{"formula": "Ca2Y2O5", "sg": "C2/m", "xc": "r2SCAN", "net spin moment [μB/atom]": 0.00}
{"formula": "triclinic MgCoCuZn2As3", "sg": "P1, no. 1", "xc": "r2SCAN+rVV10", "remark": "the magnetic order is undecided", "largest atomic magnetic moment [μ_B]": 0.57, "volume magnetization μ_0M [T]": 0.01, "absolute value of the spin polarization at E_F [%]": 7, "energy of the lowest non-ferromagnetic order relative to the ferromagnetic state [meV per magnetic atom]": 0.0}
{"formula": "cubic Fe3Sn7", "sg": "Im-3m, no. 229", "case": "nonmagnetic calculation", "xc": "r2SCAN", "calculated density [g/cm^3]": 8.60, "cohesive energy [eV atom⁻¹]": 3.36, "density of states at the Fermi energy [per eV per atom]": 0.893}
{"formula": "rhombohedral ordered MgSe0.6S0.4", "sg": "R-3m, no. 166", "xc": "r2SCAN", "net spin moment [μB/atom]": 0.00}